DFT results

4H-Ag
functional: r²SCAN+rVV10
formation energy per atom: 0.00 eV/atom

Bi7Ga16ReS32 (I4)
functional: DFT (r2SCAN)
formation energy per atom: -0.67 eV/atom

ordered Mg0.5Cd0.5GeAs2 (I-4)
functional: r²SCAN+rVV10
formation energy per atom: -0.24 eV/atom

tetragonal SrSnO3 (I4/mcm)
functional: r²SCAN+rVV10
formation energy per atom: -2.56 eV/atom

Sc16Ge7SbSe32 (P-43m)
functional: HSEsol
formation energy per atom: -1.36 eV/atom

Sc7Ge2Te2 (Imm2)
functional: DFT (r2SCAN)
formation energy per atom: -0.91 eV/atom

ThCu3 (Cmcm)
functional: DFT (r2SCAN)
formation energy per atom: -0.15 eV/atom

BaSr2Y2Cu2PtO10 (Cm)
functional: r²SCAN+rVV10
formation energy per atom: -2.48 eV/atom

K2Ag2SnTe4 (Fmm2)
functional: r²SCAN+rVV10
formation energy per atom: -0.59 eV/atom

LaRh3Cu2 (P6/mmm)
functional: r²SCAN+rVV10
formation energy per atom: -0.34 eV/atom

Y3SbO6 (R3)
functional: DFT (r2SCAN)
formation energy per atom: -3.13 eV/atom

trigonal In2S3
functional: r²SCAN+rVV10
formation energy per atom: -0.74 eV/atom
lab value: In2S3 (I41/amd): formation enthalpy = -356 kJ/mol

Sn4S5 (I4/m)
functional: HSE06+D3
formation energy per atom: -0.40 eV/atom

La3Mg7In4 (C2/m)
functional: DFT (r2SCAN)
formation energy per atom: -0.40 eV/atom

Sm2RhGe3 (P63/mmc)
functional: DFT (r2SCAN)
formation energy per atom: -0.94 eV/atom

Ba8Sr8HfTi15O48 (I4mm)
functional: r²SCANh
formation energy per atom: -3.46 eV/atom